{"formula": "clean, distorted cubic TaN(100) surface", "case": "surface Ta atom (bonded to H and 4 N, and to Si of the adsorbate; 0.5 Å below the adsorbate-free surface's top heavy atom; one of 2 alike) beside reacted trisilylamine (split into SiH2 (on N and Ta), 3 × H (on Ta) and H4NSi2 (on N and Ta)), surface concentration Γ = 0.65 nm⁻²", "xc": "RPBE ΔSCF on r2SCAN+rVV10 geometries", "remark": "its lab check passed, but had no case like this; the thin slab distorts; the surface is metastable, as it has a lower form; the slab is probably too thin, so it may be 0.4 eV off; other products may be lower", "Ta 4f7/2 BE shift from the substrate signal [eV]": -0.80}
{"formula": "bare Si(100), with buckled dimers (p(2×2))", "case": "Ta atom (bonded to 5 N) of intact adsorbed Ta(NMe2)5, coverage 0.85 per nm²", "xc": "HSE06 ΔSCF on r2SCAN+rVV10 geometries", "remark": "not checked against measurements; partly dissociated, with a bond stretched by over 18%; at best metastable, as a reacted form is lower; less sure, as electrons probably drifted into a level that the hole pulls down; less sure for a transition metal in a compound", "core-level Ta 4f7/2 binding-energy shift (relative to Ta bonded to 5 N in gaseous Ta(NMe2)5) [eV]": 1.56}